Calculated properties

Task: estimate the r2SCAN+U result for rhombohedral NbCuO3 (R3c).
Answer: bulk elastic modulus 171 GPa

Task: estimate the Meep, on r2SCAN+U with the gap of HSE06 result for rhombohedral Ti3MnSr4O12 (R-3m).
Answer: extinction ratio of the wire-grid polariser at a wavelength of 248 nm 28.0 dB and 248 nm transmittance as a wire-grid polarizer 46 %

Q: What does r2SCAN+rVV10 give for chalcopyrite CdSiAs2?
A: The lattice thermal conductivity along the a axis at 300 K from the Boltzmann transport equation with r2SCAN is 7.68 W/mK, the b-axis lattice thermal conductivity at 300 K from the Boltzmann transport equation with r2SCAN is 7.68 W/mK, the κL along c at 300 K (r2SCAN-BTE) is 6.83 W/mK, the Λ at κ_cum/κL = 0.5 (r2SCAN phonon BTE, 300 K) is 198.1 nm, the directionally averaged lattice thermal conductivity κl at 300 K for a monoisotopic composition (Peierls–Boltzmann equation, r2SCAN) is 7.50 W/mK and the relative weight of four-phonon processes in the scattering of heat-conducting phonons at 300 K (r2SCAN Boltzmann transport) is 15.7 %.

Q: What does DFT (r2SCAN) give for orthorhombic ZnY4S2 (Cmcm)?
A: The r2SCAN pairing gap variation over the Fermi surface, with spin-orbit correction if any is 37 %, the clean-limit London penetration depth (r2SCAN, with any spin-orbit correction) is 98 nm, the clean-limit coherence length (r2SCAN, with any SOC correction) is 183 nm, the λ⟨ω²⟩ (r2SCAN, with any SOC correction) is 155 meV² and the logarithmic average phonon frequency ω_log is 13.0 meV.

Task: estimate the DFT (r2SCAN) result for cubic IrSr6Na2 (Fm-3m).
Answer: G 7 GPa and Young's modulus E 18 GPa

Q: What does r2SCANh, of the electrons alone, at long wavelengths give for SrIn2O4 (Pnma)?
A: The Δn is 0.047 and the refractive index (RI) is 1.996.

Task: estimate the DFT (r2SCAN) result for tetragonal Rh6Sr2P5 (I4/mmm).
Answer: electron-phonon resistivity at 300 K 33.2 μΩ·cm

Q: What does DFT (r2SCAN) give for tetragonal Ga5Mn2 (P4/mbm)?
A: The ρ is 7.32 g/cm³, the E_hull (compound itself excluded from the hull) is 18 meV/atom, the atomization energy per atom is 3.10 eV atom⁻¹ and the DOS at the Fermi level is 0.35 per eV per atom.

Task: estimate the DFT (r2SCAN) result for tetragonal Al7Ca6O16F (I-42d).
Answer: magnetization M 0.00 Bohr magnetons per atom

Task: estimate the G0W0 from r2SCAN (with r2SCAN's spin-orbit coupling added) result for SrY2O4 (Pnma).
Answer: calculated ΔEg (direct minus fundamental, SOC-corrected G0W0) 0.00 eV

Q: What does phonons alone in r2SCAN, at 300 K give for hexagonal Ti2CSe (P63/mmc)?
A: The electron mean free path λ at 300 K (r2SCAN, with any SOC correction) is 14.7 nm and the electron-phonon resistivity ρe-ph at T = 300 K is 22.07 μΩ·cm.

Task: estimate the phonons alone in r2SCAN, at 300 K result for orthorhombic Ni3Tb2Si5 (Ibam).
Answer: r2SCAN electron mean free path at 300 K 11.5 nm

Task: estimate the an optimally tuned hybrid (PBE-based) result for trigonal SnCu2BaSe4 (P3121).
Answer: tuned fraction of short-range exact exchange 33.5 % and quadratic spread of the Wannier function used to tune the functional 2.59 Å²

Task: estimate the r2SCAN+rVV10 result for the (001) face of tetragonal HgHf2 (I4/mmm).
Answer: WF 4.14 eV

Task: estimate the perturbation theory (r2SCAN) result for tetragonal In2SiTe (I-42d) (temperature: 600, bands: hse06, carriers: electrons, doping: 19).
Answer: electronic contribution to the dielectric constant as entered in AMSET 11.8

Task: estimate the r2SCAN, from the optical spectrum result for VO2(M1) (P21/c).
Answer: intraband plasma frequency 2.21 eV